Formula & Space group & Case & Method & Result \\
\hline
Pd$_{2}$Zn & Pnma & (010) facet, d$_{slab}$ = 4.2 Å & PBE & density of electronic states g(E) within roughly 0.2 eV on either side of the Fermi level 0.486 states/eV per atom \\
LiMg$_{2}$Pt & Fm-3m & - & LDA & density of electronic states g(E) within roughly 0.2 eV on either side of the Fermi level 0.366 states/eV per atom; Fermi velocity averaged over the Fermi surface 8.125 10⁵ m/s \\
TiRh & R-3m & (11-20) facet, d$_{slab}$ = 7.3 Å & AM05 & density of electronic states g(E) within roughly 0.2 eV on either side of the Fermi level 1.165 states/eV per atom \\
YGa$_{2}$ & - & slab cut parallel to the (11-20) plane, around 13 angstroms thick, outermost gallium swapped out for silicon & WC & density of electronic states g(E) within roughly 0.2 eV on either side of the Fermi level 0.475 states/eV per atom \\
Fe3Co2 & I4/mmm & - & PBEsol & density of electronic states g(E) within roughly 0.2 eV on either side of the Fermi level 0.707 states/eV per atom; spin polarisation near the Fermi level -56.64 %; max. atomic spin moment m$_{s}$ 2.697 μB \\
PtSeTe & P3m1 & - & PBE & density of electronic states g(E) within roughly 0.2 eV on either side of the Fermi level 0.322 states/eV per atom \\
ZrCuSi$_{2}$ & P4/nmm & (100) facet, d$_{slab}$ = 5.5 Å & WC & density of electronic states g(E) within roughly 0.2 eV on either side of the Fermi level 0.525 states/eV per atom \\
B1 ZrN & - & (001) facet, d$_{slab}$ = 18.2 Å & revPBE & density of electronic states g(E) within roughly 0.2 eV on either side of the Fermi level 0.315 states/eV per atom \\